HSE06 run on interstitial F in a stack of orthorhombic Hf0.5Zr0.5O2 between TiN(111) electrodes, 1.1 angstrom from the electrode's outer atomic plane at interface no. 1, 6.3×10¹³ per square centimetre (remark: one site in one model; the oxide holds a little charge at the Fermi level; run without spin; only its sign was checked against measurements) finished: shift of the electron barrier (positive if the effective work function rises) = -0.01 eV
PBEsol run on O on N's site in a stack of monoclinic HfO2(010) between TiN(001) electrodes with 7.5 more O per nm², 4.4 angstrom beneath interface no. 1 within the electrode, bonding partners 6 Ti, 9.4×10¹³ per square centimetre (remark: one site in one model; only its sign was checked against measurements) finished: shift of the electron barrier (positive if the effective work function rises) = -0.03 eV
PBEsol run on O_i defect in a TiN(001)/a-ZrO2/TiN(001) capacitor stack with an added O areal density of 5.2 nm⁻², electrode side of interface 1, 2.3 Å from the interface, 8.6×10¹³ /cm² (remark: one site in one model; the defect moves or rebonds away from this site; includes a wider rearrangement of the stack; another form of the defect shifts it differently; only its sign was checked against measurements) finished: shift of the electron barrier (positive if the effective work function rises) = -0.08 eV